Simulation summary

* CaMg8Rh4 [C2/m]: r2SCAN+D3(BJ) electronic DOS in a window of about ±0.4 eV centered on the Fermi energy 0.490 states/eV per atom